Computed values

According to r2SCAN+rVV10//rev-vdW-DF2, dissociation of adsorbed C₂H₂ into 2 adsorbed CH on Rh(111) at a Si precoverage of 15.9 nm⁻² (simulation cell of 1.01 nm² in the surface plane) (remark: the same calculation in rev-vdW-DF2 missed its lab check on clean surfaces' barriers; the slab's lower magnetic state isn't used) has an E_TS − E_IS, with the adsorbed reactant as initial state of 0.98 eV, a reverse activation energy relative to the separately adsorbed products of 1.62 eV and a saddle-point energy with respect to the gaseous reactant of -1.43 eV.
At the r²SCAN level, an In atom (bonded to 5 O; to 6 O without the defect; 2.30 Å from the defect) at an O vacancy (charge +2; the missing O was bonded to 4 In; nearest metals In at 2.3 Å, In at 2.3 Å, In at 2.5 Å, In at 3.0 Å and In at 3.2 Å) in amorphous In-Ga-O with In:Ga = 3:1 (remark: not checked against measurements; a learned potential made the glass; includes a lasting rearrangement of the glass; without the cell's charged background, about 0.2 eV higher per unit of positive charge; with the core hole its sign may differ) shows an In 1s binding energy shift in the initial-state approximation, relative to the In mean in the pristine film of 0.32 eV and a defect-induced initial-state shift in the In 1s binding energy of the same atom of 0.29 eV.
At the r2SCAN on r2SCAN+rVV10 geometries level, intact adsorbed Zr(NMe2)4 on surface-hydroxylated m-HfO₂(-111) (2.3 OH_t and 2.3 OH_br per nm²) (coverage 0.76 × 10¹⁴ cm⁻²) (remark: at best metastable, as a reacted form is lower) shows a change in vacuum level on adsorption (after minus before) of -0.69 eV.
At the RPBE level, Ag/Ag(1 ML)/Ru(0001) with the overlayer pseudomorphic, single adatom (remark: the same calculation in r2SCAN+rVV10 missed its lab check on metal adatoms; the added element's arrangement is assumed) shows an adatom adsorption energy, E_ads = E(slab+atom) − E(slab) − E(atom) of -1.588 eV.
At the transition-state theory on optB88-vdW//r2SCAN+rVV10 level, MoO2Cl2 adsorbed on a full inhibitor layer of (dimethylamino)trimethylsilane (bound by SiMe3(NMe2) + H* → SiC3H9* + C2H7N; 3.0 per nm²), less one molecule per cell, on hydroxylated ZrO₂(-111) in the monoclinic phase, with 4.5 bridging OH/nm² (surface cell area 1.33 nm², p = 10 Pa) (remark: not checked against measurements; with estimated vibrations) shows a log10 of the equilibrium fractional coverage of the molecular (non-dissociated) precursor state at 400 °C, ignoring its reactions of -0.7.
At the r2SCAN+rVV10//rev-vdW-DF2 level, CH₂CNCH adsorbed on IrAl(110) exposing both Al and Ir atoms (remark: the same calculation in rev-vdW-DF2 missed its lab check) shows a ΔE_form with CH₄, NH₃ and H₂ gases as the energy reference of 4.57 eV.
At the RPBE on rescaled rev-vdW-DF2 geometries level, the Si-terminated Mo₃Si(110) slab with I substituted at one Si site 3.2 Å below the surface (remark: the same calculation in rev-vdW-DF2 missed its lab check on pure metals) shows a substitution energy ΔE_sub (I source: HI gas minus 0.5 H₂, Si sink: solid Si) of 5.36 eV.
According to r2SCAN+rVV10, Ge:Hf₀.₅Zr₀.₅O₂, monoclinic P21/c, with Ge on 6.25% of cation sites and uncompensated V_O on 3.12% of O sites (stress-free, Hf₁₅Zr₁₅Ge₂O₆₂ SQS supercell, one configuration) (remark: not checked against measurements) has a direction-averaged clamped-strain static permittivity of 19.0, a mean high-frequency relative permittivity of 4.84, a smallest principal component of the clamped static dielectric tensor of 16.4, an intermediate principal static κ at fixed strain of 19.7 and an ε_max^S (static, largest principal value) of 21.1.
At the CCSD(T)//ωB97X-D3(BJ) level, the gas-phase dissociative ionization e⁻ + SiPh → Si⁺ + Ph + 2 e⁻ (remark: not checked against measurements) shows a thermochemical onset at 0 K of 11.65 eV.
At the transition-state theory on optB88-vdW//r2SCAN+rVV10 level, the reaction MoOF4 → MoF4* + O* at a full inhibitor layer of aniline (bound by aniline → C6H6N* + ½ H2; 2.0 per nm²) on bare W(110) (1.48 nm² cell, gas at 10 Pa) (remark: not checked against measurements; with estimated vibrations) shows an Arrhenius activation energy of the reaction from the adsorbed state at 400 °C of 0.16 eV, a log10 of the first-order rate constant for reaction of the adsorbed species, in s⁻¹, at 400 °C of 12.1, a decadic logarithm of the reverse reaction rate constant, k in s⁻¹, at 400 °C of 7.6 and a log10 of the reactive sticking probability at 400 °C of 0.0.
At the r²SCAN level, a Ga atom (bonded to 5 O; 3.33 Å from the defect) at an O vacancy holding one H (charge +1; as H on metal; the missing O was bonded to 2 In, 1 Ga and 1 Zn; nearest metals Ga at 1.6 Å, Zn at 2.0 Å, In at 2.2 Å, In at 2.6 Å and Zn at 3.3 Å) in amorphous InGaZnO4 (cooled at 3 K/ps) (remark: not checked against measurements; a learned potential made the glass; without the cell's charged background, about 0.2 eV higher per unit of positive charge; with the core hole its sign may differ) shows a Ga 1s binding energy shift in the initial-state approximation, relative to the Ga mean in the pristine film of 0.42 eV and a defect-induced initial-state shift in the Ga 1s binding energy of the same atom of 0.12 eV.
According to transition-state theory on HSE06-D3(BJ)//r2SCAN+rVV10, the reaction B2H6 → B2H5* + H* (in which further bonds part too, opening one of the surface's Si-O bonds) on dried a-SiO₂ substrate with strained Si exposed at the surface and free OH at 1.4 groups/nm² (surface cell area 1.45 nm², p = 10 Pa) (remark: r2SCAN+rVV10 missed its lab check on sticking probabilities; one patch of a glass that a learned potential made; the slab has a lower form) has an Arrhenius activation energy of the reaction from the adsorbed state at 250 °C of 0.58 eV, a log10 of the first-order rate constant for reaction of the adsorbed species, in s⁻¹, at 250 °C of 5.6 and a log10(r_fwd / s⁻¹) per site at 250 °C, reverse reaction neglected of -0.9.
According to HSE06 ΔSCF on r2SCAN+rVV10 geometries, an F atom (bonded to Si; accepting an H bond from O; one of 2 alike) of intact adsorbed SiF2 on α-Al₂O₃ (0001) (hydroxylated, bridging OH: 15.3 nm⁻²) (coverage 0.73 × 10¹⁴ cm⁻²) (remark: its lab check passed, but had no case like this) has a F 1s BE (vs. E_vac of the adsorbate-free surface, one-point calibration to experiment) of 689.84 eV.
According to rev-vdW-DF2, HN(CH₃)₂ on Si-terminated Mo₅Si₃(110) has a shortest interfacial N–Mo bond, adsorbate N to surface Mo of 2.37 angstrom and a C–N bond length in the adsorbate of 1.48 angstrom.
At the HSE level, a zinc interstitial in CuAu-ordered AlAs₂Ga (ordered alloy) (remark: a further charge may be stable; a lower state may be missing; this method missed its lab check) shows a most positive stable charge of 2 e and a lower limit of the stable charge states of 0.00 e.
According to r2SCAN+rVV10, clean anatase TiO₂(101) with adsorbed SiH₂Cl₂ (molecular adsorbate, areal density 0.86 nm⁻²) (remark: at best metastable, as a reacted form is lower in r2SCAN+rVV10) has an energy cost of deforming the surface to its adsorbed geometry of 0.04 eV, an E_def(adsorbate) of 0.02 eV, an E_int between the deformed adsorbate and surface of -0.80 eV, a nonlocal vdW term of the adsorption energy of -0.33 eV, an adsorption ΔZPE of 0.03 eV and a top harmonic vibrational wavenumber of the adsorbate of 2324 cm-1.